When hexagonal Ac3Ge (P6_3/mmc, no. 194) is calculated with r²SCAN, the formation energy from the elements is -0.20 eV per atom.